DFT results

Crystal & Symmetry & Theory & ΔE$_{f}$ [eV/atom] \\
\hline
Hf3 Na1 P4 & R$\bar{3}$m & r2SCAN & -1.2 \\
YNiPt3Cu & P-6m2 & r2SCAN & -0.6 \\